Simulation summary

| formula | space group | case | theory | remark | r2SCAN final-state (FS) energy of NH3 split into neighbouring adsorbates [eV] |
|---|---|---|---|---|---|
| cubic HfCoSn | F-43m | (100) surface plane | r²SCAN | on (100), next to Co and Hf | -2.55 |
| cubic Hf3TaC4 | Pm-3m | (100) surface plane | r²SCAN | on the HfC side of (100), N next to Hf, H to C | -0.45 |
| rhombohedral LaZr3C2N2 | R-3m | (01-18) surface plane | r²SCAN | on (01−18), nearest to La and N | -1.45 |
| rhombohedral Zn11VO12 | R3 | (11-20) surface plane | r²SCAN | on the Zn5VO6 side of (11−20), N next to V, H to O | -0.84 |
| monoclinic Nb7As2S14 | P2_1 | (010) surface plane | r²SCAN | on the second side of (010), nearest to As and S | 0.74 |
| monoclinic Sc2Nb2N5H | C2 | (30-1) surface plane | r²SCAN | on (30−1), N next to Sc, H to N | -1.03 |
| YCu6Ga6 | Immm | (101) surface | r²SCAN | on the YCu2Ga2 side of (101), N next to Ga and Y, H to Cu and Y | -1.09 |